DFT results

Within HSE06 with spin–orbit coupling, InxAl1−xAs (x = 0.8125)/InxAl1−xP (x = 0.6875), pseudomorphic on InP(001) is found to have an electron barrier from the first layer into the second of 0.616 eV, a hole barrier from the first layer into the second of 0.467 eV, a calculated first layer's gap of 0.751 eV and a calculated second layer's gap of 1.835 eV. Within r2SCAN+rVV10, Co2B(101) with a Pd(110) overlayer is found to have a work of separation of 4.47 J/m², a shortest distance across of 2.11 Å and a contact potential of 0.38 eV.